Calculated properties

With MACE-MPA-0 (machine-learned potential), we obtain for rhombohedral SrMgSn2O6 (R3, No. 146) a formation energy from the elements of -2.27 eV per atom.
With DFT (PBEsol), we obtain for tetragonal Ni3P2 (P-4m2, No. 115) an average volume per atom of 11.9 Å³ per atom.